Simulation summary

1. gas-phase addition of SiH<sub>2</sub>Cl<sub>2</sub> to Ta((CH<sub>3</sub>)<sub>3</sub>CN)(N(CH<sub>3</sub>)<sub>2</sub>)3 giving Ta(SiH<sub>2</sub>ClNC(CH<sub>3</sub>)<sub>3</sub>)(N(CH<sub>3</sub>)<sub>2</sub>)3Cl: ωB97M-V//ωB97X-D3(BJ) (remark: not checked against measurements) reaction enthalpy at 298 K -111.5 kJ/mol, Gibbs energy of reaction at 100 °C and 1 bar -35.3 kJ/mol, Gibbs energy of reaction at 200 °C and 1 bar -15.2 kJ/mol, Gibbs energy of reaction at 300 °C and 1 bar 4.6 kJ/mol, Gibbs energy of reaction at 400 °C and 1 bar 24.2 kJ/mol
2. indium gallium oxide (amorphous, 1 In per 2 Ga), O atom (bonded to 3 In and 1 Ga; 3.05 Å from the defect) at an O vacancy holding one H (charge -1; as H on metal; the missing O was bonded to 2 In and 1 Ga; nearest metals In at 1.9 Å, In at 1.9 Å, Ga at 1.9 Å, In at 3.3 Å and Ga at 3.5 Å): LAK on r2SCAN geometries (remark: such values missed their lab check; a learned potential made the glass; metals trap two of the electrons, and in HSE06 such forms are almost never as stable as charge +1) quadrupole coupling C_Q of ¹⁷O 2.50 MHz
3. amorphous InGaZnO<sub>4</sub> surface with 6.9 OH groups per nm², band of the bend of OH bonded to Ga and In (the higher in wavenumber of 2 such; one mode per cell) at the reacting site after the step O-MoO2Cl* + H2O → O-MoO2(OH)* + HCl (earlier: MoO2Cl2 binds at O-H and loses Cl as HCl), simulation cell of 1.2 nm²: r2SCAN+rVV10 (remark: such values missed their lab check in r2SCAN+rVV10; one small patch, and a learned potential made the glass; the product may have lower forms) harmonic wavenumber 1067 cm-1, harmonic wavenumber with D in place of H 784 cm-1
4. non-crystalline MgAl<sub>2</sub>O<sub>4</sub>, reaction Al-O + HF → Al-F + H-O of one molecule with one Al-O bond, averaged over 3 representative bonds: PBE0-D3(BJ) on r2SCAN+rVV10 geometries (remark: the same calculation in r2SCAN+rVV10 missed its lab check on reaction energies; a learned potential made the glass; the search is unsure in glasses with a metal; many such bonds gave no path; at some sites the attacked bond doesn't fully break; at some sites it includes a lasting rearrangement of the glass) reaction energy (from the free gas and the empty glass, negative if favourable) -0.34 eV
5. ordered GeSe<sub>0.75</sub>S<sub>0.25</sub> in P-1, I<sub>Se</sub> defect, ordered alloy, 2i site 3-fold coordinated by Ge, average bond length 2.57 Å, elemental reservoirs: r2SCAN+rVV10 with HSE06 band edges (remark: not checked against measurements) formation energy with Fermi level in mid gap 0.98 eV, most stable charge with Fermi level in mid gap 1 e
6. otherwise clean GaAs(110), reaction C2H5* + H* → C2H6(g) (recombinative desorption) at two bonded surface atoms (Ga-C2H5 and As-H), 1.35 nm² cell: transition-state theory on rev-vdW-DF2//r2SCAN+rVV10 (remark: r2SCAN+rVV10 missed its lab check on barriers; a higher saddle may lie on the way) log10 of the rate constant of crossing the barrier in s⁻¹ (400 °C) 2.9, log10 of the rate constant of crossing the barrier in s⁻¹ (550 °C) 4.8, log10 of the rate constant of crossing the barrier in s⁻¹ (700 °C) 6.1
7. fluorinated wurtzite ZnO(10-10) (F coverage 11.9 nm⁻²), B atom (in B2H6; bonded to 4 H) of reacted B2H6 (rearranged), at a coverage of 0.75/nm²: PBEsol ΔSCF on r2SCAN+rVV10 geometries (remark: not checked against measurements; the surface is metastable, as it has a lower form; other products may be lower) core-level B 1s binding-energy shift (relative to B bonded to 4 H and B in gaseous B2H6) -2.08 eV
8. Al(dmap)(CH3)2 adsorbed on Al/Cu-terminated θ-CuAl2(101), dmap: 1-dimethylamino-2-propoxide: optB88-vdW//rev-vdW-DF2 (remark: the same calculation in rev-vdW-DF2 missed its lab check on binding energies) harmonic free energy of adsorption at 10 Pa (200 °C) -0.18 eV, harmonic free energy of adsorption at 10 Pa (300 °C) 0.10 eV, harmonic free energy of adsorption at 10 Pa (400 °C) 0.37 eV
9. bare Ag(111), ordered monolayer of the thiol C6HF5S (R-SH → RS* + ½ H2, R = pentafluorophenyl), 3.47 molecules per nm², 2 per cell: rev-vdW-DF2 (remark: this kind of calculation missed its lab check; without the metal adatoms that real thiolates bind) monolayer thickness (from the uncoated surface's top atom to the molecules', not counting H) 6.6 Å
10. Ru<sub>2</sub>Si in Pnma, freestanding 0.8 nm thick membrane with (010) surface orientation, made, 4-layer slab: PBEsol on rescaled r2SCAN geometries (remark: this method missed its lab check on elements' work functions) work function 4.88 eV
11. α-quartz silicon dioxide, Zr<sub>Si</sub>–Zr<sub>Si</sub>, charge +1, spin 1/2, about C1 symmetry, nucleus: Si with 4 O at 1.59 to 1.63 Å, 3.5 Å from the atom with the most spin: DD-PBE0 on HSE06 geometries (remark: the isotropic part lacks core polarization) isotropic ²⁹Si hyperfine coupling a 2.06 MHz, axial ²⁹Si hyperfine coupling b (A∥ = a + 2b) -0.34 MHz
12. reaction Ir(acac)(CO)2* → Ir(acac)(CO)* + CO* on Ir(111) precovered with 5.6 CO per nm², 1.61 nm² cell, acac: acetylacetonate: harmonic transition-state theory on optB88-vdW//rev-vdW-DF2 (remark: the same calculation in rev-vdW-DF2 missed its lab check on clean surfaces' barriers; may be too fast, as any rise to the separated fragments isn't counted) log10 of the forward rate constant in s⁻¹ (200 °C) 7.5, log10 of the forward rate constant in s⁻¹ (300 °C) 8.6, log10 of the forward rate constant in s⁻¹ (400 °C) 9.4, log10 of the reaction probability per collision from the gas (300 °C, if the layer doesn't block it) 0.0
13. reaction Ni(tmeda)Cl2* → NiCl2* + tmeda* on Ni/Si-terminated NiSi(111) precovered with 3.9 I per nm², 1.54 nm² cell, tmeda: tetramethylethylenediamine: harmonic transition-state theory on RPBE//rev-vdW-DF2 (remark: the path may rise further; any barrier to entering the layer is left out; only an estimate, as no saddle converged; may be too fast, as any rise to the separated fragments isn't counted; may be bound too weakly, as this method favours another spin) log10 of the reaction probability per collision from the gas (300 °C, if the layer doesn't block it) -16.3
14. ferroelectric SBT, Na<sub>Sr</sub> defect: r²SCAN distance from the Na atom to its nearest neighbour, O (charge +1) 2.44 Å, displacement of the Na atom from the lattice site (charge +1) 0.17 Å, distance from the Na atom to its nearest neighbour, O (charge 0) 2.48 Å, displacement of the Na atom from the lattice site (charge 0) 0.19 Å
15. the reaction Ni(CH2CHCH2)2* → Ni(CH2CHCH2)(CH2CCH2)* + H* on Si-terminated NiSi2(111) precovered with 5.2 CH3 per nm², 1.15 nm² cell: harmonic transition-state theory on RPBE//rev-vdW-DF2 (remark: the surface itself rearranges; may be too fast, as any rise to the separated fragments isn't counted; the reactant is unbound in this method, so this means little) log10 of the forward rate constant in s⁻¹ (200 °C) -4.6, log10 of the forward rate constant in s⁻¹ (300 °C) -1.5, log10 of the forward rate constant in s⁻¹ (400 °C) 0.7
16. non-crystalline Sc<sub>2</sub>O<sub>3</sub>, one H2 molecule, lowest-energy interstitial site of one cell, centre 2.25 Å from the nearest pristine host atom, shortest contact with the host H···O 2.06 Å: rev-vdW-DF2 on r2SCAN+rVV10 geometries (remark: not checked against measurements; a learned potential made the glass; for the intact gas, which may also react with the glass) solution energy (from the free gas, negative if bound) 0.17 eV